We ran CCSD(T)//ωB97X-D3(BJ) on gaseous MgCp(NHMe) (name: (cyclopentadienyl)(methylamido)magnesium) (remark: not checked against measurements; the ion is at best metastable) and found that its adiabatic electron affinity (AEA) is 0.03 eV and its vertical photodetachment energy of the anion is 0.61 eV.
When substitutional vanadium on the Hf site in HfSiO4 in I41/amd (charge 0, spin 1/2, about D2d symmetry, nucleus: O with 1 Si at 1.63 Å, 1 Hf at 2.11 Å and 1 V at 2.17 Å, 2.17 Å from the atom with the most spin, mean of 4 alike) is calculated with r2SCAN on HSE06 geometries (remark: in a test radical the isotropic part was over 25% off the all-electron value), the a_iso(¹⁷O) is 6.72 MHz and the ¹⁷O anisotropic hfi parameter (A∥ − a)/2 is 4.25 MHz.
When the reaction O-H* + AlMe3 → O-AlMe2* + CH4 (first ligand exchange) on amorphous Al2O3 with 7.2 OH per nm² (1.11 nm² cell) is calculated with transition-state theory on r2SCAN+rVV10 (remark: this method missed its lab check on barriers; one patch of a glass that a learned potential made), the log10 k_ads→TS (k in s⁻¹) at 100 °C is 9.3, the log10 k_ads→TS (k in s⁻¹) at 200 °C is 10.0, the log10 k_ads→TS (k in s⁻¹) at 300 °C is 10.5 and the log10 k_ads→TS (k in s⁻¹) at 400 °C is 10.8.
When one Xe atom in bond-switch-generated a-SiO2 of normal density (at one cell's bottleneck, in a ring of 8 Si and 8 O atoms, centred 2.06 Å from the nearest atom of the undisturbed glass, closest contact Xe to O 2.81 Å) is calculated with r2SCAN+rVV10 (remark: not checked against measurements; the glass is a bond-switching model), the permeation barrier (highest point on the lowest-barrier path through the glass, relative to the free gas) is 2.48 eV, the energy barrier for diffusion along the easiest path through the glass (highest point minus lowest-energy site) is 2.72 eV and the ΔZPE (permeation barrier) is 0.02 eV.
When an In dangling bond (backed by two As and one O) with added OH near the interface of Al2O3 on In-terminated InAs(001) (0.5 Å into InAs from its cation-terminated (001) underside, which forms interface 2 with Al2O3) is calculated with DFT-r2SCAN (remark: one site in one model; shallow levels aren't counted; a lower structure may be missing; the passivant also bonds to other atoms), the stable charge state for EF from EV to EC in InAs is 0.00 e.
When the reaction Si-O + HBr → Si-Br + H-O of one molecule with one Si-O bond in Si30C10O55H30 supercell representing OSG (SiCOH) with 1 terminal methyl per 3 Si (representative scissile bond of 1.61 Å, attacked Si center 4-fold coordinated by O, departing O 2-fold by Si with a bond angle of 138°) is calculated with r2SCAN on r2SCAN+rVV10 geometries (remark: not checked against measurements; the glass is a bond-switching model), the relative energy ΔE of the reactant complex (free gas + empty glass = 0) is -0.22 eV.
We ran harmonic transition-state theory on RPBE//rev-vdW-DF2 on the reaction Zr(N(CH3)2)2* → Zr(N(CH3)2)* + N(CH3)2* on Al-terminated D023-ZrAl3(110) (remark: a much lower path may exist; no saddle was found on the path) and found that its log10(kf/s⁻¹) at 200 °C is 2.0, its log10(kf/s⁻¹) at 300 °C is 4.0, its log10(kf/s⁻¹) at 400 °C is 5.4 and its common logarithm of the rate constant of the back reaction in s⁻¹ per site, at 300 °C and unit coverages is 0.7.
When one N atom on free-standing monolayer h-BN with a single B vacancy whose 3 rim atoms are replaced by O is calculated with RPBE-D3(0) on r2SCAN+rVV10 geometries (remark: r2SCAN+rVV10 missed the one such barrier measured; the highest hop lies on one face, not in the crossing; the top is a crossing of two spin states, not a saddle; changing places with one of the sheet's atoms may be far easier; partly strain, at r2SCAN+rVV10's lattice constant), the ETS for permeation (relative to the free atom) is 0.64 eV, the energy at the through-sheet transition state with respect to half a N2 molecule is 5.67 eV and the saddle-point energy for passage through the sheet, relative to the pristine-sheet adatom is 1.06 eV.
We ran rev-vdW-DF2 on AlH2* on Al-terminated Ni2Al3(10-11) and found that its nearest-neighbor distance from adsorbate Al to surface Al is 2.65 Å, its shortest H–Al bond length between adsorbate and surface is 1.73 Å and its length of the longest Al-H bond within the adsorbed species is 1.77 Å.
We ran harmonic transition-state theory on rev-vdW-DF2 on the reaction Pt(CH3)(cod)* → Pt(cod)* + CH3* on Pt(111) (cod: 1,5-cyclooctadiene) (remark: this method missed its lab check on barriers) and found that its log10(kf/s⁻¹) at 200 °C is 9.0, its log10(kf/s⁻¹) at 300 °C is 9.8, its log10(kf/s⁻¹) at 400 °C is 10.3 and its common logarithm of the rate constant of the back reaction in s⁻¹ per site, at 300 °C and unit coverages is 1.1.
We ran DFT-r2SCAN on an O atom (bonded to 1 Ga and 2 Zn; 3.70 Å from the defect) at interstitial H (charge -1; as H on metal; nearest metals Zn at 1.6 Å, Ga at 2.9 Å, Zn at 3.0 Å, Zn at 3.2 Å and Ga at 3.4 Å) in Ga-Zn-O in the amorphous phase (Ga:Zn at. ratio 1:2) (remark: such values missed their lab check; a learned potential made the glass; usually not the lowest form at this charge) and found that its ¹⁷O QCC (C_Q) is 5.49 MHz and its electric field gradient asymmetry parameter is 0.18.
When the recoil ejection of H from the surface of hydrogen-terminated silicon (111) surface (one H per topmost atom) after uptake of 1.7 HF per square nanometer (4.474 eV primary knock-on atom H in the topmost position, 1 H–Si bond to the slab, directed along the normal toward vacuum, 1.15 nm² cell, 0 K, one simulation) is calculated with r2SCAN molecular dynamics, the largest force drawing H back toward the surface is 2.81 eV/Å, the outward normal displacement of H at peak force is 0.98 Å, the polar emission angle as the H comes clear of the surface is 43 °, the lateral kinetic energy of the H atom as it clears the surface is 0.22 eV, the instantaneous kinetic energy of the substrate atoms as the H breaks clear is 0.14 eV and the displacement of the most displaced slab atom as the hydrogen atom clears the surface is 0.14 Å.